{"compound": "HfZrAsP", "space_group": "R3m", "system": "(11-20) surface, 7.3 Å film", "method": "r2SCAN", "D(E) averaged from about 0.2 eV below to about 0.2 eV above EF [states/eV per atom]": 0.396}
{"compound": "Ni₂Se₃", "space_group": "R3̄c, #167", "method": "PBEsol", "D(E) averaged from about 0.2 eV below to about 0.2 eV above EF [states/eV per atom]": 0.558}
{"compound": "PtSeTe", "space_group": "C2/m, #12", "system": "(010) surface plane, 8.0 Å film", "method": "HSE06", "D(E) averaged from about 0.2 eV below to about 0.2 eV above EF [states/eV per atom]": 0.470}
{"compound": "Ag3Al4", "space_group": "R-3m", "method": "PBEsol", "D(E) averaged from about 0.2 eV below to about 0.2 eV above EF [states/eV per atom]": 0.337}
{"compound": "Fe₃Co₄", "space_group": "I4/mmm, #139", "system": "(101) surface plane, 8.3 Å film", "method": "PBEsol", "D(E) averaged from about 0.2 eV below to about 0.2 eV above EF [states/eV per atom]": 0.843, "spin polarization near the Fermi level [%]": -63.10, "maximum atom-resolved spin moment [μ_B]": 2.951}
{"compound": "PdPt₂NiGe₂", "space_group": "P3m1, #156", "system": "(112̄0) surface plane, 8.0 Å film", "method": "HISS", "D(E) averaged from about 0.2 eV below to about 0.2 eV above EF [states/eV per atom]": 0.353}
{"compound": "tetragonal YC₂", "space_group": "I4/mmm, #139", "method": "HSE06", "D(E) averaged from about 0.2 eV below to about 0.2 eV above EF [states/eV per atom]": 0.225, "average vF [10⁵ m/s]": 10.50}
{"compound": "ScHfIr2", "space_group": "P4/mmm", "method": "HISS", "D(E) averaged from about 0.2 eV below to about 0.2 eV above EF [states/eV per atom]": 0.210, "average vF [10⁵ m/s]": 9.252}
{"compound": "Sc₄IrCu₂Zn", "space_group": "R3̄m, #166", "system": "(101̄0) surface plane, 4.0 Å film", "method": "HSE06", "D(E) averaged from about 0.2 eV below to about 0.2 eV above EF [states/eV per atom]": 0.699}
{"compound": "YPd₂Zn₄", "space_group": "P4₂/mnm, #136", "system": "(100) surface plane, 7.3 Å film", "method": "r2SCAN+D3(BJ)-ATM", "remark": "doubtful", "D(E) averaged from about 0.2 eV below to about 0.2 eV above EF [states/eV per atom]": 0.549}
{"compound": "SrCaSi₄", "space_group": "P3̄m1, #164", "system": "(112̄0) surface plane, 5.9 Å film", "method": "PBEsol", "remark": "doubtful", "D(E) averaged from about 0.2 eV below to about 0.2 eV above EF [states/eV per atom]": 0.423}
{"compound": "La₈AgSn₂", "space_group": "C2/m, #12", "system": "(100) surface plane, 9.4 Å film", "method": "PBEsol", "D(E) averaged from about 0.2 eV below to about 0.2 eV above EF [states/eV per atom]": 1.130}